First-principles data

γ-LiFeO2 in I41/amd, (001) facet, 6.1 Å thin film by LDA → total magnetic moment per atom 0.99 Bohr magnetons per atom
Mg3Ir2ZnSi2 in P3m1, Mn-for-Mg substitution (Mn_Mg) (next to 4 Ir, 4 Mg and 3 Si), 1 in every 12 substituted by PBEsol → substitutional energy 1.04 eV